Calculated properties

| Crystal | Space group | Case | Theory | Result |
|---|---|---|---|---|
| monoclinic Pd2LaSrAs2 | No. 12 | - | PBEsol | N(E) within ~0.4 eV of EF 0.362 states/eV per atom |
| rhombohedral ordered Mg0.6Zn0.4Se | No. 166 | - | MACE-MPA-0 (machine-learned potential) | bulk modulus B 66 GPa |
| rhombohedral PtBa2Se | No. 166 | - | evGW0@r2SCAN | calculated minimum direct band gap 2.489 eV |
| hexagonal Li6AsBi | No. 187 | - | HSEsol | calculated band-gap energy 0.72 eV |
| monoclinic SnThK2Se3S | No. 6 | - | PBEsol | effective mass of electrons 0.86 m0 |
| trigonal ordered Si0.5Ge0.5 | No. 156 | 1.5 GPa | LDA | wavenumber of the lowest-lying optical phonon at the Brillouin zone centre (negative if imaginary) 59.39 cm^-1 |
| Bi2InTe4Cl | C2/m | - | r2SCAN | effective mass of electrons 0.26 m0 |
| tetragonal Cs2TeCl4Br2 | No. 139 | - | PBEsol | wavenumber of the lowest-lying optical phonon at the Brillouin zone centre (negative if imaginary) 28.98 cm^-1; mean electronic dielectric constant ε∞ 3.655; isotropically averaged refractive index n(λ → ∞) 1.912; extraordinary minus ordinary refractive index 0.098 |